First-principles data

Compound; Space group; Theory; Lowest zone-center optical phonon frequency (negative if imaginary) [1/cm]
In2GeF4; I4/mmm; r²SCAN+rVV10; -157.7